Calculations on K₃SbO₄ in P2/c with r2SCAN meta-GGA yield a b-axis hole effective mass of 3.8 m0, a hole mass 3° off [101] of 10 m0 and a hole mass 11° off [10−1] of 21 m0.
With r2SCAN meta-GGA, we obtain for LaZnPO in P4/nmm a P 3p orbital occupancy per atom of 4.5, a P 3p-band center vs. VBM (occupied states) of -2.48 eV, an O 2p orbital occupancy per atom of 4.7 and an O 2p-band center vs. VBM (occupied states) of -3.46 eV.